[r2SCAN] cubic GaAs [F-43m], anti-phase boundary on the (112) plane, translation state displaced in-plane from the ideal structure, arithmetic mean of two crystallographically distinct boundaries: expansion normal to the fault = 0.051 Å
[r2SCAN] fault with slip vector ½ × 1/6[11-2] on (111) in a random fcc Au0.917Pd0.083 alloy, no segregation (remark: rough): expansion normal to the fault = 0.10 Å
[r2SCAN] cubic BAs [F-43m], intrinsic-type stacking fault on the (111) plane, 3% tensile strain normal to the plane, including the work done against the constant normal stress: expansion normal to the fault = 0.034 Å, step in an electron's potential energy across the fault (going towards the cation face) = -0.037 eV
[r2SCAN] hexagonal SiC [P6_3mc], double-layer Shockley stacking fault (5,1) on the (0001) basal plane, 6H, Zhdanov sequence along the outward normal of the Si face: expansion normal to the fault = 0.002 Å, step in an electron's potential energy across the fault (going towards the cation face) = -0.005 eV
[r2SCAN] cubic AlN [F-43m], (111) ESF: expansion normal to the fault = -0.044 Å, step in an electron's potential energy across the fault (going towards the cation face) = 0.498 eV
[r2SCAN] cubic BN [F-43m], anti-phase boundary on the (110) plane, with in-plane displacement from the ideal configuration, n-type, carrier density 2×10²⁰ cm⁻³: expansion normal to the fault = 0.072 Å
[r2SCAN] cubic Pt [Fm-3m], coherent (111) twin boundary, 3% compressive strain normal to the plane, including the work done against the constant normal stress (remark: rough): expansion normal to the fault = 0.03 Å
[r2SCAN] hexagonal Ru [P6_3/mmc], (0001) ESF (remark: rough): expansion normal to the fault = 0.12 Å